First-principles data

Q: What does PW91 give for SiSn (Pmma)?
A: The DOS within ~0.4 eV of EF is 0.119 states/eV per atom.

Q: What does PBEsol give for ordered CdSe0.5Te0.5 (R3m)?
A: The volume per atom is 30.9 Å3/atom.

Q: What does PBEsol give for InGa3As3Sb(010) surface (Cm) (8.3 Å thin film)?
A: The EA is 3.99 eV.

Task: estimate the MACE-MPA-0 (machine-learned potential) result for MoGeSi(010) surface (Cmmm) (12.1 Å thin film).
Answer: surface energy per unit area 1.70 J/m²